Relaxed structures from a DFT study of Er on Zr's site in HfZrO4 (P21)

They can include metastable forms and reference structures, such as a clean host or a free molecule. Learned potentials proposed many of the starting structures, and made any amorphous part.

A periodic cell (ErHf32O128Zr31, charge -1), relaxed in r2SCAN:
192
Lattice="10.1016 -10.1551 -0.0009 -10.1016 -10.1551 0.0009 -10.097 0 -10.5312" pbc="T T T"
Hf -13.969 -15.234 -10.359
Hf -8.923 -15.23 -10.358
Hf -19.027 -10.159 -10.353
Hf -13.977 -10.146 -10.358
Hf -8.923 -10.144 -10.36
Hf -3.872 -10.149 -10.361
Hf -13.972 -5.069 -10.357
Hf -8.921 -5.073 -10.359
O -7.851 -16.965 -9.88
O -7.912 -1.847 -9.857
O -2.847 -11.953 -9.836
O -12.945 -11.949 -9.83
O -7.891 -11.938 -9.834
O -12.935 -6.869 -9.827
O -7.895 -6.877 -9.833
O -2.869 -6.893 -9.842
O -0.225 -8.916 -9.35
O -10.285 -13.927 -9.327
O -5.232 -13.946 -9.343
O -15.342 -8.872 -9.329
O -10.292 -8.873 -9.328
O -5.25 -8.879 -9.336
O -10.292 -3.81 -9.333
O -5.241 -3.804 -9.332
O -10.34 -16.456 -9.193
O -5.199 -16.485 -9.126
O -15.329 -11.422 -9.131
O -10.278 -11.405 -9.127
O -5.231 -11.415 -9.126
O -0.183 -11.439 -9.126
O -10.272 -6.342 -9.126
O -5.233 -6.341 -9.127
O -7.923 -19.717 -8.634
O -12.993 -14.526 -8.609
O -7.937 -14.505 -8.606
O -2.884 -14.519 -8.606
O -2.905 -9.456 -8.603
O -12.991 -9.445 -8.606
O -7.942 -9.442 -8.607
O -7.94 -4.381 -8.604
Zr -13.963 -12.685 -8.064
Zr -8.913 -12.675 -8.065
Zr -3.865 -12.679 -8.065
Zr -13.96 -7.599 -8.057
Zr -8.912 -7.602 -8.062
Zr -3.865 -7.61 -8.066
Zr -8.909 -2.529 -8.068
Er -8.902 -17.77 -8.039
Zr -11.269 -15.229 -7.74
Zr -6.228 -15.224 -7.72
Zr -16.332 -10.149 -7.728
Zr -11.281 -10.137 -7.73
Zr -6.232 -10.139 -7.733
Zr -1.178 -10.14 -7.729
Zr -11.276 -5.067 -7.735
Zr -6.228 -5.067 -7.732
O -7.104 -17.009 -7.151
O -12.256 -11.977 -7.19
O -7.205 -11.974 -7.185
O -2.156 -11.99 -7.187
O -12.237 -6.913 -7.192
O -7.202 -6.907 -7.191
O -2.161 -6.915 -7.194
O -7.193 -1.85 -7.191
O -9.915 -13.944 -6.671
O -4.859 -13.946 -6.66
O -14.958 -8.874 -6.659
O -9.913 -8.877 -6.668
O -4.878 -8.876 -6.668
O -9.912 -3.807 -6.673
O -4.866 -3.803 -6.672
O 0.136 -8.919 -6.602
O -4.784 -16.483 -6.453
O -14.948 -11.421 -6.458
O -9.906 -11.41 -6.462
O -4.855 -11.411 -6.465
O 0.206 -11.434 -6.468
O -9.896 -6.34 -6.466
O -4.852 -6.337 -6.464
O -9.959 -16.459 -6.415
O -7.253 -14.469 -5.952
O -2.188 -14.491 -5.966
O -12.298 -9.408 -5.962
O -7.254 -9.407 -5.964
O -2.233 -9.411 -5.965
O 2.839 -9.389 -5.978
O -7.246 -4.339 -5.964
O -2.208 -4.32 -5.967
Hf -6.207 -17.746 -5.442
Hf -11.274 -12.688 -5.438
Hf -6.223 -12.683 -5.433
Hf -1.169 -12.688 -5.44
Hf -11.267 -7.608 -5.435
Hf -6.222 -7.607 -5.436
Hf -1.175 -7.614 -5.427
Hf -6.222 -2.535 -5.435
Hf -8.931 -15.225 -5.091
Hf -3.863 -15.216 -5.087
Hf -13.977 -10.145 -5.094
Hf -8.928 -10.147 -5.092
Hf -3.885 -10.149 -5.091
Hf 1.161 -10.136 -5.101
Hf -8.925 -5.07 -5.099
Hf -3.873 -5.068 -5.096
O -2.833 -17.022 -4.556
O -2.849 -11.952 -4.566
O -7.901 -11.946 -4.563
O 2.206 -11.948 -4.571
O -7.9 -6.87 -4.573
O -2.854 -6.867 -4.56
O 2.202 -6.869 -4.56
O -2.846 -1.793 -4.565
O -0.19 -13.952 -4.071
O -5.243 -13.949 -4.061
O -10.296 -8.875 -4.065
O -5.25 -8.872 -4.064
O 4.865 -8.879 -4.06
O -5.241 -3.796 -4.067
O -0.197 -3.797 -4.064
O -0.204 -8.872 -4.036
O -5.221 -16.488 -3.859
O -0.176 -16.491 -3.87
O -10.283 -11.416 -3.86
O -5.234 -11.416 -3.857
O -0.184 -11.413 -3.864
O 4.871 -11.415 -3.862
O -5.231 -6.336 -3.866
O -0.177 -6.34 -3.836
O 2.16 -14.517 -3.351
O -2.889 -19.599 -3.344
O -7.943 -14.52 -3.33
O -2.886 -14.514 -3.337
O -7.943 -9.447 -3.344
O -2.898 -9.446 -3.336
O 2.156 -9.442 -3.344
O -2.89 -4.366 -3.34
Zr -3.858 -17.758 -2.795
Zr -8.918 -12.679 -2.796
Zr -3.865 -12.676 -2.795
Zr 1.186 -12.675 -2.804
Zr -8.913 -7.6 -2.798
Zr -3.869 -7.599 -2.797
Zr 1.188 -7.601 -2.792
Zr -3.864 -2.523 -2.799
Zr -6.23 -15.218 -2.466
Zr -1.176 -15.219 -2.468
Zr -11.284 -10.139 -2.46
Zr -6.235 -10.137 -2.461
Zr -1.184 -10.137 -2.462
Zr 3.868 -10.136 -2.471
Zr -6.232 -5.059 -2.469
Zr -1.181 -5.064 -2.462
O -7.186 -6.91 -1.955
O -2.152 -17.054 -1.921
O -7.203 -11.985 -1.925
O -2.156 -11.98 -1.923
O 2.894 -11.975 -1.93
O -2.156 -6.907 -1.92
O 2.9 -6.904 -1.922
O -2.155 -1.83 -1.921
O -4.864 -13.957 -1.404
O 0.178 -13.949 -1.41
O -9.92 -8.876 -1.407
O -4.859 -8.882 -1.406
O 0.185 -8.878 -1.394
O 5.231 -8.875 -1.405
O -4.862 -3.798 -1.406
O 0.186 -3.803 -1.402
O -4.853 -16.493 -1.2
O 0.213 -16.491 -1.227
O -9.91 -11.421 -1.202
O -4.854 -11.415 -1.196
O 0.199 -11.412 -1.199
O 5.247 -11.413 -1.203
O -4.849 -6.331 -1.201
O 0.198 -6.338 -1.191
O -2.199 -14.487 -0.698
O 2.849 -14.467 -0.719
O -7.256 -9.403 -0.71
O -2.2 -9.409 -0.694
O 2.849 -9.406 -0.702
O 7.888 -9.414 -0.711
O -2.197 -4.335 -0.697
O 2.856 -4.345 -0.698
Hf -1.159 -17.758 -0.158
Hf -6.222 -12.696 -0.171
Hf -1.169 -12.685 -0.169
Hf 3.879 -12.685 -0.175
Hf -6.224 -7.601 -0.172
Hf -1.171 -7.609 -0.166
Hf 3.881 -7.609 -0.171
Hf -1.171 -2.536 -0.165

A periodic cell (ErHf16O64Zr15, charge +1), relaxed in HSE06:
96
Lattice="-0.0046 0 10.5321 10.0993 0 5.2652 -0.0023 10.1551 5.266" pbc="T T T"
O 2.209 0.623 1.887
Er 1.101 2.514 2.463
O 2.745 3.408 3.738
O 5.279 1.266 3.841
O 0.159 6.387 3.847
O 0.14 1.222 3.959
O 0.062 3.891 4.104
O 2.892 0.756 4.529
O 7.904 0.703 4.561
Hf 4.14 2.407 5.132
O 2.357 3.446 5.138
Hf 1.179 0.023 5.439
Hf 1.11 5.223 5.352
O 7.162 3.216 5.954
O 2.161 8.306 5.969
O 4.942 1.195 6.503
O 9.863 1.216 6.472
O 4.85 6.333 6.467
O 0.054 3.796 6.692
O 4.839 3.763 6.686
O 2.243 0.88 7.096
O 2.175 5.766 7.12
O 7.242 0.688 7.217
O 7.199 5.777 7.185
Zr 6.218 7.604 7.738
Zr 6.251 2.513 7.78
Zr 1.18 7.6 7.752
Zr 1.106 2.463 7.9
Zr 3.858 0 8.065
Zr 3.852 5.097 8.063
Zr 8.898 5.082 8.06
Zr 3.86 10.13 8.062
O 2.848 3.286 8.51
O 7.912 3.246 8.606
O 2.878 8.321 8.607
O 7.9 8.337 8.617
O 5.196 1.261 9.114
O 0.167 6.315 9.108
O 5.221 6.345 9.129
O 0.139 1.243 9.164
O 5.214 3.807 9.35
O 0.203 8.854 9.342
O 5.234 8.876 9.339
O 0.18 3.783 9.363
O 2.783 0.8 9.77
O 7.864 0.763 9.831
O 2.825 5.844 9.793
O 7.878 5.841 9.816
Hf 3.855 2.539 10.355
Hf 8.93 2.527 10.382
Hf 3.863 7.618 10.364
Hf 8.912 7.626 10.36
Hf 1.163 5.079 10.717
Hf 6.225 5.088 10.708
Hf 6.283 10.078 10.724
O 7.28 3.323 11.264
O 2.254 3.361 11.257
O 7.244 8.321 11.268
O 2.214 8.405 11.265
O 4.854 1.286 11.725
O 9.861 6.346 11.743
O 9.898 1.281 11.806
O 4.857 6.349 11.756
O 4.846 3.808 11.996
O 4.875 8.859 11.97
O 9.915 8.856 11.971
O 7.207 0.73 12.449
O 2.188 5.829 12.451
O 7.215 5.786 12.479
Zr 6.252 2.556 12.973
Zr 1.185 7.647 12.996
Zr 6.245 7.624 13.025
Zr 8.926 5.05 13.325
Zr 3.909 5.184 13.328
Zr 8.92 10.138 13.363
O 7.966 3.227 13.859
O 7.923 8.338 13.901
O 2.849 8.417 13.889
O 5.235 6.362 14.398
O 5.255 3.813 14.561
O 0.163 8.89 14.59
O 5.223 8.894 14.6
O 2.822 5.939 15.011
O 7.911 5.783 15.091
Hf 3.86 7.633 15.639
Hf 8.923 7.601 15.638
Hf 8.885 2.532 15.673
Hf 6.227 5.068 15.978
Hf 1.16 10.118 15.998
Hf 6.214 10.147 15.972
O 7.245 8.346 16.522
O 9.925 6.38 17.021
O 9.802 3.853 17.147
O 4.862 8.873 17.22
O 9.932 8.909 17.216
Zr 8.874 10.141 18.597

A periodic cell (ErHf16O64Zr15, charge -1), relaxed in HSE06 with forces of up to 0.26 eV/Å left:
96
Lattice="-0.0046 0 10.5321 10.0993 0 5.2652 -0.0023 10.1551 5.266" pbc="T T T"
O 2.193 0.584 1.888
Er 1.193 2.537 2.498
Zr 3.864 0.003 2.802
O 3.003 3.322 3.388
O 0.182 6.363 3.846
O 0.111 1.216 3.934
O 5.231 1.28 3.861
O 0.116 3.857 4.118
O 2.839 0.762 4.543
O 7.895 0.734 4.55
O 2.863 5.82 4.567
Hf 3.886 2.56 5.091
Hf 1.156 0.014 5.435
Hf 6.224 0.005 5.439
Hf 1.172 5.081 5.437
O 2.163 8.297 5.947
O 2.181 3.271 5.966
O 7.224 3.256 5.971
O 9.863 1.223 6.448
O 4.857 1.27 6.48
O 4.861 6.353 6.474
O 4.872 3.819 6.677
O 2.161 0.718 7.185
O 7.207 0.71 7.195
O 2.165 5.787 7.199
O 7.222 5.801 7.196
Zr 1.182 2.55 7.739
Zr 6.231 2.54 7.733
Zr 1.183 7.619 7.732
Zr 6.231 7.623 7.734
Zr 3.857 0.013 8.062
Zr 8.91 0.002 8.069
Zr 3.863 5.087 8.064
Zr 8.924 5.078 8.06
O 2.899 3.252 8.574
O 7.916 3.253 8.605
O 2.882 8.323 8.603
O 7.919 8.34 8.605
O 0.176 1.277 9.123
O 5.221 1.272 9.113
O 0.167 6.35 9.111
O 5.227 6.354 9.112
O 0.203 3.814 9.306
O 5.24 3.821 9.322
O 0.187 8.87 9.323
O 5.234 8.89 9.328
O 2.847 0.744 9.812
O 7.865 0.736 9.825
O 2.856 5.828 9.813
O 7.9 5.828 9.823
Hf 8.91 2.534 10.372
Hf 3.87 2.55 10.357
Hf 3.864 7.617 10.362
Hf 8.917 7.615 10.36
Hf 6.207 0.003 10.704
Hf 1.172 5.08 10.703
Hf 6.227 5.083 10.702
O 2.238 3.346 11.175
O 7.24 3.286 11.249
O 2.185 8.361 11.233
O 7.235 8.353 11.238
O 4.853 1.283 11.743
O 9.903 6.344 11.735
O 4.871 6.361 11.727
O 9.893 1.282 11.77
O 4.892 3.824 11.948
O 4.862 8.892 11.948
O 9.922 3.812 11.962
O 9.909 8.868 11.95
O 7.207 0.718 12.458
O 2.172 5.816 12.458
O 7.222 5.805 12.461
Zr 6.233 2.552 13.009
Zr 1.174 7.635 12.993
Zr 6.226 7.627 12.997
Zr 8.905 0.018 13.34
Zr 3.867 5.083 13.337
Zr 8.917 5.079 13.327
O 7.94 3.253 13.871
O 2.871 8.344 13.87
O 7.917 8.332 13.876
O 5.229 6.362 14.386
O 5.302 3.824 14.594
O 0.17 8.892 14.582
O 5.226 8.895 14.588
O 7.912 5.809 15.095
Hf 8.932 2.548 15.639
Hf 3.863 7.615 15.624
Hf 8.916 7.617 15.627
Hf 6.234 5.082 15.974
Hf 1.165 10.144 15.972
O 7.227 8.347 16.503
O 9.915 6.382 17.009
O 9.839 3.869 17.136
O 4.856 8.886 17.212
O 9.906 8.905 17.207

A periodic cell (ErHf16O64Zr15, net moment 1 μB), relaxed in HSE06 with forces of up to 0.11 eV/Å left:
96
Lattice="-0.0046 0 10.5321 10.0993 0 5.2652 -0.0023 10.1551 5.266" pbc="T T T"
O 2.181 0.578 1.892
Er 1.205 2.535 2.494
Zr 3.865 0.003 2.806
O 3.011 3.312 3.378
O 0.187 6.367 3.848
O 0.108 1.214 3.906
O 5.28 1.272 3.911
O 0.124 3.854 4.109
O 2.857 0.769 4.542
O 7.848 0.756 4.56
O 2.866 5.816 4.562
Hf 3.894 2.579 5.091
Hf 1.174 0.008 5.41
Hf 1.173 5.08 5.436
O 2.16 8.301 5.941
O 2.185 3.269 5.963
O 7.239 3.266 5.981
O 9.82 1.221 6.406
O 4.806 1.274 6.521
O 4.869 6.353 6.474
O 4.882 3.817 6.668
O 2.141 0.697 7.192
O 7.2 0.708 7.163
O 2.17 5.792 7.192
O 7.234 5.811 7.191
Zr 1.189 2.542 7.733
Zr 6.232 2.545 7.74
Zr 1.18 7.622 7.726
Zr 6.242 7.622 7.743
Zr 3.836 0.024 8.099
Zr 3.869 5.081 8.051
Zr 8.928 5.091 8.068
O 2.907 3.241 8.569
O 7.921 3.256 8.606
O 2.874 8.333 8.599
O 7.93 8.352 8.606
O 0.136 1.284 9.113
O 5.226 1.274 9.133
O 5.232 6.347 9.106
O 0.171 6.352 9.104
O 0.227 3.834 9.297
O 5.247 3.819 9.316
O 0.18 8.87 9.318
O 5.213 8.878 9.34
O 7.856 0.735 9.835
O 2.837 0.758 9.823
O 2.862 5.823 9.8
O 7.898 5.833 9.82
Hf 8.915 2.536 10.367
Hf 3.878 2.562 10.36
Hf 3.851 7.59 10.351
Hf 8.91 7.614 10.358
Hf 1.187 5.096 10.7
Hf 6.225 5.083 10.698
Hf 6.085 10.125 10.774
O 2.233 3.347 11.172
O 2.187 8.351 11.224
O 7.231 8.378 11.239
O 7.245 3.282 11.259
O 9.909 1.27 11.738
O 9.902 6.341 11.733
O 4.878 6.364 11.727
O 4.865 1.287 11.769
O 4.89 3.83 11.939
O 9.904 8.871 11.947
O 9.925 3.802 11.96
O 4.843 8.89 11.966
O 7.237 0.724 12.543
O 2.186 5.818 12.453
O 7.226 5.807 12.458
Zr 6.23 2.574 13.013
Zr 1.196 7.618 12.994
Zr 6.226 7.615 13.006
Zr 3.879 5.084 13.34
Zr 8.929 5.082 13.311
Zr 8.901 10.145 13.34
O 7.947 3.236 13.891
O 2.874 8.344 13.879
O 7.911 8.329 13.878
O 5.236 6.363 14.39
O 5.312 3.831 14.586
O 0.165 8.901 14.579
O 5.227 8.901 14.607
O 7.925 5.798 15.09
Hf 8.974 2.641 15.649
Hf 3.865 7.608 15.634
Hf 8.92 7.606 15.621
Hf 6.241 5.083 15.976
Hf 1.16 10.141 15.97
Hf 6.199 10.151 15.984
O 7.245 8.363 16.514
O 9.924 6.381 17.01
O 9.855 3.877 17.135
O 4.863 8.886 17.226
O 9.931 8.893 17.193
Zr 8.98 10.136 18.526

A periodic cell (ErHf16O64Zr15, charge +1), relaxed in DD-RSH-CAM with forces of up to 0.15 eV/Å left:
96
Lattice="-0.0046 0 10.5321 10.0993 0 5.2652 -0.0023 10.1551 5.266" pbc="T T T"
O 2.234 0.634 1.863
Er 1.115 2.495 2.472
O 2.745 3.433 3.73
O 5.255 1.262 3.818
O 0.148 6.371 3.834
O 0.12 1.205 3.95
O 0.05 3.877 4.12
O 7.883 0.724 4.548
O 2.866 0.779 4.505
Hf 4.13 2.393 5.125
O 2.382 3.474 5.129
Hf 1.109 5.217 5.345
Hf 1.176 0.016 5.44
O 7.181 3.237 5.974
O 2.178 8.318 5.985
O 4.957 1.184 6.481
O 9.878 1.206 6.46
O 4.863 6.322 6.452
O 4.848 3.749 6.7
O 0.071 3.797 6.714
O 2.262 0.907 7.077
O 2.191 5.783 7.105
O 7.262 0.709 7.203
O 7.22 5.798 7.173
Zr 6.223 7.591 7.744
Zr 6.253 2.5 7.779
Zr 1.185 7.587 7.757
Zr 1.107 2.451 7.91
Zr 3.849 5.086 8.058
Zr 8.893 5.064 8.059
Zr 3.855 10.117 8.058
O 2.828 3.308 8.522
O 7.889 3.268 8.621
O 2.86 8.34 8.622
O 7.876 8.36 8.639
O 0.12 1.231 9.15
O 5.175 1.257 9.09
O 0.153 6.304 9.092
O 5.205 6.34 9.112
O 0.171 3.771 9.378
O 5.199 3.802 9.363
O 0.189 8.84 9.363
O 5.218 8.869 9.359
O 2.759 0.824 9.748
O 7.84 0.781 9.814
O 2.806 5.862 9.774
O 7.862 5.856 9.803
Hf 3.851 2.527 10.355
Hf 8.92 2.511 10.383
Hf 3.855 7.607 10.368
Hf 8.906 7.613 10.364
Hf 1.168 5.069 10.715
Hf 6.228 5.076 10.705
Hf 6.288 10.065 10.722
O 7.299 3.338 11.282
O 2.274 3.379 11.274
O 7.265 8.339 11.291
O 2.233 8.429 11.283
O 4.873 1.281 11.704
O 4.868 6.341 11.743
O 9.873 6.342 11.73
O 9.91 1.278 11.796
O 4.87 3.806 12.012
O 4.893 8.85 11.993
O 9.934 8.85 11.995
O 7.227 0.749 12.437
O 2.211 5.856 12.431
O 7.233 5.805 12.465
Zr 6.258 2.547 12.979
Zr 1.191 7.635 13.002
Zr 6.25 7.613 13.031
Zr 8.924 5.039 13.321
Zr 3.909 5.177 13.319
Zr 3.849 10.147 13.322
Zr 8.915 10.123 13.359
O 7.949 3.246 13.876
O 2.826 8.442 13.905
O 7.904 8.357 13.919
O 5.22 6.356 14.378
O 5.25 3.805 14.577
O 0.145 8.877 14.611
O 5.207 8.888 14.618
O 2.804 5.96 14.989
O 7.897 5.799 15.077
Hf 3.854 7.622 15.641
Hf 8.917 7.587 15.644
Hf 8.883 2.522 15.678
Hf 6.234 5.056 15.976
Hf 1.166 10.105 15.994
Hf 6.217 10.135 15.971
O 7.263 8.365 16.541
O 9.943 6.375 17.007
O 9.815 3.846 17.163
O 4.877 8.864 17.24
O 9.949 8.905 17.241
Zr 8.869 10.129 18.596

A periodic cell (ErHf16O64Zr15, charge -1), relaxed in DD-RSH-CAM with forces of up to 0.11 eV/Å left:
96
Lattice="-0.0046 0 10.5321 10.0993 0 5.2652 -0.0023 10.1551 5.266" pbc="T T T"
O 2.222 0.6 1.865
Er 1.203 2.517 2.505
O 2.978 3.351 3.408
O 5.211 1.273 3.838
O 0.163 6.351 3.82
O 0.09 1.203 3.914
O 0.1 3.844 4.133
O 2.812 0.788 4.521
O 7.877 0.757 4.535
O 2.841 5.844 4.548
Hf 3.884 2.553 5.091
Hf 1.155 0.003 5.433
Hf 1.179 5.066 5.435
O 2.198 3.289 5.981
O 7.243 3.274 5.989
O 2.179 8.312 5.962
O 9.882 1.214 6.431
O 4.873 1.263 6.456
O 4.88 6.345 6.452
O 4.886 3.81 6.7
O 2.183 0.743 7.165
O 7.23 0.733 7.181
O 2.186 5.809 7.182
O 7.246 5.824 7.181
Zr 1.186 2.536 7.742
Zr 6.232 2.525 7.733
Zr 1.186 7.604 7.735
Zr 6.234 7.609 7.737
Zr 3.852 0.002 8.058
Zr 3.86 5.073 8.059
Zr 8.919 5.064 8.056
Zr 3.861 10.142 8.067
O 2.876 3.276 8.59
O 7.895 3.275 8.62
O 2.859 8.348 8.619
O 7.896 8.365 8.622
O 0.159 1.269 9.103
O 5.201 1.267 9.089
O 0.151 6.338 9.087
O 5.21 6.345 9.088
O 0.189 3.803 9.326
O 5.222 3.813 9.344
O 0.17 8.859 9.344
O 5.216 8.882 9.352
O 2.826 0.766 9.793
O 7.839 0.758 9.806
O 2.835 5.848 9.794
O 7.879 5.846 9.807
Hf 3.866 2.537 10.356
Hf 8.903 2.517 10.378
Hf 3.858 7.603 10.362
Hf 8.914 7.6 10.361
Hf 1.175 5.069 10.699
Hf 6.231 5.069 10.703
Hf 6.227 10.149 10.703
O 2.26 3.368 11.197
O 2.204 8.383 11.249
O 7.259 3.305 11.267
O 7.256 8.375 11.255
O 4.872 1.278 11.722
O 9.923 6.334 11.713
O 4.889 6.356 11.707
O 9.91 1.276 11.752
O 4.91 3.818 11.974
O 9.942 3.804 11.985
O 4.88 8.884 11.972
O 9.926 8.857 11.974
O 7.23 0.744 12.443
O 2.196 5.84 12.441
O 7.245 5.829 12.445
Zr 6.236 2.541 13.015
Zr 1.177 7.621 12.995
Zr 6.229 7.614 12.999
Zr 8.903 0.007 13.338
Zr 3.865 5.07 13.338
Zr 8.915 5.063 13.324
Zr 8.903 10.138 13.333
O 7.922 3.276 13.886
O 2.848 8.37 13.884
O 7.893 8.354 13.893
O 5.213 6.355 14.362
O 5.29 3.816 14.614
O 0.15 8.883 14.604
O 5.206 8.89 14.609
O 7.895 5.827 15.08
Hf 8.928 2.537 15.64
Hf 3.858 7.6 15.625
Hf 8.913 7.602 15.63
Hf 6.239 5.064 15.973
Hf 1.171 10.126 15.97
Hf 6.208 10.145 15.97
O 7.246 8.367 16.52
O 9.937 6.377 16.988
O 9.856 3.859 17.157
O 4.873 8.878 17.236
O 9.924 8.899 17.232

A periodic cell (ErHf16O64Zr15, net moment 1 μB), relaxed in DD-RSH-CAM with forces of up to 0.10 eV/Å left:
96
Lattice="-0.0046 0 10.5321 10.0993 0 5.2652 -0.0023 10.1551 5.266" pbc="T T T"
O 2.208 0.599 1.872
Er 1.212 2.518 2.503
O 2.987 3.339 3.398
O 0.168 6.358 3.823
O 0.092 1.203 3.887
O 5.27 1.261 3.897
O 0.113 3.845 4.123
O 2.835 0.796 4.517
O 2.845 5.839 4.54
O 7.839 0.766 4.56
Hf 3.888 2.57 5.094
Hf 1.181 5.068 5.434
O 2.202 3.288 5.981
O 7.255 3.282 5.998
O 2.174 8.315 5.955
O 9.841 1.215 6.392
O 4.816 1.265 6.507
O 4.887 6.343 6.452
O 4.898 3.805 6.686
O 2.159 0.718 7.175
O 7.213 0.728 7.157
O 2.191 5.814 7.175
O 7.26 5.834 7.176
Zr 1.197 2.528 7.737
Zr 6.237 2.529 7.746
Zr 1.184 7.611 7.726
Zr 6.247 7.605 7.745
Zr 3.866 5.069 8.042
Zr 3.83 0.015 8.098
Zr 8.925 5.073 8.063
Zr 3.86 10.143 8.07
O 2.889 3.266 8.584
O 7.899 3.279 8.621
O 2.85 8.357 8.614
O 7.907 8.374 8.62
O 0.114 1.28 9.088
O 5.205 1.268 9.115
O 0.156 6.343 9.081
O 5.213 6.338 9.083
O 0.215 3.827 9.314
O 5.227 3.813 9.337
O 0.162 8.859 9.335
O 5.192 8.87 9.363
O 2.813 0.78 9.801
O 7.833 0.758 9.819
O 2.841 5.84 9.78
O 7.88 5.853 9.8
Hf 3.873 2.547 10.362
Hf 8.911 2.522 10.364
Hf 3.842 7.577 10.351
Hf 8.907 7.603 10.358
Hf 1.19 5.081 10.699
Hf 6.231 5.071 10.696
Hf 1.176 10.152 10.67
Hf 6.083 10.107 10.782
O 2.255 3.366 11.196
O 2.204 8.37 11.239
O 7.267 3.303 11.277
O 7.25 8.396 11.256
O 9.922 1.262 11.72
O 9.919 6.331 11.712
O 4.897 6.36 11.705
O 4.883 1.281 11.755
O 4.907 3.825 11.96
O 9.943 3.792 11.982
O 4.863 8.884 11.991
O 9.918 8.863 11.968
O 2.209 5.845 12.433
O 7.248 5.829 12.444
O 7.256 0.751 12.526
Zr 6.234 2.564 13.014
Zr 1.199 7.606 12.997
Zr 6.232 7.601 13.01
Zr 3.873 5.072 13.335
Zr 8.926 5.069 13.307
Zr 8.893 10.135 13.335
O 7.932 3.253 13.908
O 2.851 8.369 13.893
O 7.89 8.353 13.894
O 5.218 6.354 14.365
O 5.299 3.821 14.602
O 0.145 8.896 14.597
O 5.205 8.894 14.63
O 7.907 5.813 15.073
Hf 3.858 7.594 15.636
Hf 8.915 7.59 15.621
Hf 8.979 2.638 15.66
Hf 6.249 5.069 15.976
Hf 1.166 10.126 15.972
Hf 6.203 10.139 15.983
O 7.267 8.385 16.532
O 9.946 6.378 16.988
O 9.869 3.863 17.152
O 9.947 8.887 17.211
O 4.882 8.878 17.253
Zr 8.973 10.123 18.518
